## amorphous In-Ga-O with In:Ga = 1:5, O atom (bonded to 1 In and 1 Ga; 2.79 Å from the defect) at an O vacancy holding one H (charge +1; as H on metal; the missing O was bonded to 4 Ga; nearest metals Ga at 1.9 Å, Ga at 2.2 Å, Ga at 2.3 Å, Ga at 2.5 Å and Ga at 3.3 Å)
LAK on r²SCAN geometries results
remark: such values missed their lab check; a learned potential made the glass
¹⁷O QCC (C_Q): 4.95 MHz

## heavily thallium-doped 3C-SiC (F-43m, doping concentration 1.5×10²¹ cm⁻³, 3.12% Si-site substitution), neutral dopants in a periodic supercell, undoped r2SCAN lattice parameters, without SOC
TASK on r²SCAN geometries results
remark: not checked against measurements; its carriers are neither clearly free nor bound
host-core-aligned shift of the conduction band minimum (CBM) with doping: 0.174 eV
unfolded spectral weight of the conduction band minimum: 93 %
Tl share of the CB edge: 3.2 %
energy of the minority-spin conduction band edge relative to the majority-spin edge: 0.006 eV

## MoO2Cl2 adsorbed on Mo(110) precovered with 14.3 Al per nm², 1.12 nm² cell
r²SCAN+rVV10//rev-vdW-DF2 results
remark: the same calculation in rev-vdW-DF2 missed its lab check on clean surfaces; it may split as it lands
adsorbate binding energy (negative = attractive): -4.68 eV
adsorption energy difference from the bare surface (positive if weaker): 0.89 eV

## clean β-Mo₂N(001) surface, etch step *NH + HF(g) → F (on 1 Mo) + *NH-H (HF splitting its H-F bond; once the site has reacted with 1 HF), 1.44 nm² slab cell
RPBE//r²SCAN+rVV10 results
remark: not checked against measurements; its electronic state is in doubt; r2SCAN+rVV10's magnetism here may be an artefact; the surface is metastable, as it has a lower form
binding energy of the reactant on the surface before reaction (negative if bound): -0.34 eV
reaction energy from the separated reactants to the product: -1.08 eV

## hydroxylated m-HfO₂(-111) slab with 2.3 singly coordinated and 2.3 bridge-bonded OH groups per nm² of surface, surface O atom (bonded to 2 Hf, and to S of the adsorbate; 0.9 Å below the adsorbate-free surface's top heavy atom) beside adsorbed atomic S, adsorbed at a surface density of 0.76 × 10¹⁴ per cm²
r²SCAN+rVV10 results
remark: a bond of the surface opens
r(O-Hf): 2.14 Å
O–S bond length to the adsorbate: 1.73 Å

## amorphous Si₃N₄ terminated with 4.3 F and 4.3 NH per nm², O atom (bonded to H and C, and to Si of the surface; donating an H bond to N) of intact adsorbed EtOH, adsorbed at a surface density of 0.86 × 10¹⁴ per cm²
r²SCAN ΔSCF on r²SCAN+rVV10 geometries results
remark: its lab check passed, but had no case like this; one small patch, and a learned potential made the glass; the surface is metastable, as it has a lower form
O 1s binding energy (referenced to the vacuum level of the adsorbate-free surface, calibrated to one measured line): 538.69 eV

## TS1 structure for attack of HCl on ScCl₂(H₂O)-OSc(OH)₂(H₂O) (a molecular model of Sc₂O₃) leading to Sc–O cleavage in water, 3 further explicit waters, etchant at 1 mol/L, its parts already together, a path on which the metal first binds the new group; at this point: Sc-Cl forms
ωB97M-V/SMD//B3LYP-D4 results
Wiberg bond order between the central Sc and the leaving O: 0.52
net atomic charge of the scandium centre from intrinsic atomic orbitals: 1.15 e
IAO partial charge of the leaving oxygen atom: -0.82 e
Wiberg index of the developing Sc···Cl bond: 0.16

## C in Fd-3m, Sn on C's site next to interstitial C, charge -1, Cs symmetry, local vibrational mode: the 3rd highest of 5 found about its light atoms, mostly of atoms other than the defect's C
PBEsol at r²SCAN's lattice results
remark: the defect has a further local mode, which wasn't calculated
harmonic wavenumber ν̃: 1491 cm^-1

## the reaction Rh(acac)(cod)* → Rh(cod)* + acac* on Rh(111) precovered with 5.7 NH per nm², 1.57 nm² cell, acac: acetylacetonate, cod: 1,5-cyclooctadiene
harmonic transition-state theory on optB88-vdW//rev-vdW-DF2 results
remark: the same calculation in rev-vdW-DF2 missed its lab check on clean surfaces' barriers; any barrier to entering the layer is left out; may be too fast, as any rise to the separated fragments isn't counted
log10 of the reactive uptake coefficient at 300 °C, excluding site blocking by the layer: -3.9

## hexagonal La2O3 in P-3m1, F on O's site, on the O site with 6 La neighbours at a mean 2.73 Å, net spin 1 μB at charge 0 and 0 μB at charge -1, in a metastable form at charge -1
DFT-r2SCAN results
remark: one charge would lose its carrier to a band; such values missed their lab check
Franck–Condon energy E_FC in final charge state 0, from the ground-state geometry of initial charge state -1: 0.53 eV
Huang–Rhys factor in charge state 0, starting from the geometry of charge state -1: 15
effective mode energy in charge state 0, one-dimensional 0/-1 configuration coordinate: 23 meV
effective mode energy in charge state -1, one-dimensional 0/-1 configuration coordinate: 19 meV

## MgO in Fm-3m, Ag on Mg's site, charge 0, spin 1/2, about D4h symmetry, nucleus: Mg with 6 O at 1.99 to 2.12 Å, 4.25 Å from the atom with the most spin, mean of 4 alike
DD-PBE0 on HSE06 geometries results
remark: the isotropic part lacks core polarization
²⁵Mg isotropic hyperfine coupling constant: -0.66 MHz
b(²⁵Mg) = (A∥ − a)/2: -0.17 MHz

## wurtzite AlN, platinum at an interstitial site (Ptᵢ), isotropic average, with 1e20 neutral defects per cm³
HSE06 (partly with r²SCAN force constants) + T-matrix and Boltzmann transport results
remark: the same calculation in r2SCAN missed its lab check
relative decrease in lattice thermal conductivity κ_L at room temperature: 77 %
Δ(1/κ) at room temperature: 10 m K/kW

## SiH₂I₂ adsorbed on Si-terminated NiSi₂(111) precovered with 15.6 Ni per nm², slab cell with a surface area of 1.15 nm²
RPBE//rev-vdW-DF2 results
remark: the same calculation in rev-vdW-DF2 missed its lab check on clean surfaces; an adsorbed state may be short-lived; it may split as it lands; it binds differently on the clean surface
adsorption energy difference from the bare surface (positive if weaker): -1.54 eV

## the reaction Cu(acac)2* → Cu(acac)* + acac* on Al-terminated θ-CuAl2(001) precovered with 2.7 CH3CH(CH2)CH3 per nm², 1.83 nm² cell, acac: acetylacetonate
optB88-vdW//rev-vdW-DF2 results
remark: the same calculation in rev-vdW-DF2 missed its lab check on clean surfaces' barriers; the surface itself rearranges; the layer rearranges into a higher form than its reference, and a lower one may exist; it may split as it lands; the search may have missed a lower arrangement of the layer
reaction barrier measured from the adsorbed reactant: 0.33 eV

## a-InGaZnO₄ functionalized with OH at 6.9 groups/nm², O atom (in a molecule with no bond to the surface; bonded to C; one of 2 alike) of intact adsorbed CoCp(CO)2, adsorbed at a surface density of 0.86 × 10¹⁴ per cm²
r²SCAN on r²SCAN+rVV10 geometries results
remark: one small patch, and a learned potential made the glass; the surface is metastable, as it has a lower form
Bader effective charge of oxygen in the ground state: -1.18 e
atoms-in-molecules (AIM) charge on O with the core vacancy present and its charge counted: -0.70 e
Bader electrons gained by the adsorbate upon core-hole creation (overestimates the charge transfer): 0.08

## amorphous In-Zn-O with In:Zn = 1:2, Zn atom (bonded to 5 O at 1.95 to 2.46 Å), quenched structure 7, no defects
r²SCAN with semicore states results
remark: such values missed their lab check; a learned potential made the glass
electric quadrupole interaction constant C_Q(⁶⁷Zn): 17.1 MHz